Computed values

According to PBEsol on rescaled r²SCAN geometries, a freestanding (110) thin film (t = 0.43 nm) of cubic Mo3Si (Pm-3n) (5 atomic layers, Si-terminated on both sides, T = 300 K, transport along [1-10]) (remark: not checked against measurements) has a ballistic electrical conductance per unit transverse length of 4.33 G₀/nm, a ballistic conductance normalised to cross-sectional area of 0.780 ×10¹⁵ S/m², a ratio of ballistic conductance per cross-sectional area to that of the bulk of 1.01 and a bulk-normalized conductivity (CRTA, same τ as bulk) of 0.761.
According to r²SCAN, a free-standing 0.73 nm thick (110) film of Ag (Fm-3m) (5 atomic layers, 300 K, current along [1-10]) (remark: not checked against measurements) has a Sharvin conductance per width G_Sh/W at a Fermi-level offset of -0.2 eV of 8.62 G₀/nm, a Sharvin conductance per width G_Sh/W at a Fermi-level offset of -0.1 eV of 8.76 G₀/nm, a Sharvin conductance per width G_Sh/W at a Fermi-level offset of +0.1 eV of 9.03 G₀/nm and a Sharvin conductance per width G_Sh/W at a Fermi-level offset of +0.2 eV of 9.15 G₀/nm.
According to RPBE on rescaled r²SCAN geometries, a free-standing 1.08 nm thick (111) film of RhSi (P213) (16 atomic layers, unlike faces with the top one Rh-terminated and cut 0.81 Å above the next Si layer, 300 K, current along [1-21]) (remark: not checked against measurements) has a ballistic electrical conductance per unit transverse length of 2.86 G₀/nm, a ballistic conductance normalised to cross-sectional area of 0.202 ×10¹⁵ S/m², a ratio of ballistic conductance per cross-sectional area to that of the bulk of 1.94 and a bulk-normalized conductivity (CRTA, same τ as bulk) of 0.937.
At the PBEsol on rescaled r²SCAN geometries level, a free-standing 2.9 nm thick (110) film of Mo (Im-3m) (13 atomic layers, with 7.1 N atoms/nm² adsorbed in an ordered layer on the top face, 300 K, current along [1-1-1]) (remark: not checked against measurements) shows a ballistic electrical conductance per unit transverse length of 38.1 G₀/nm, a ballistic conductance normalised to cross-sectional area of 1.03 ×10¹⁵ S/m², a ratio of ballistic conductance per cross-sectional area to that of the bulk of 0.795, a bulk-normalized conductivity (CRTA, same τ as bulk) of 0.635 and a ballistic conductance normalised by that of the bare film for the same transport direction of 0.775.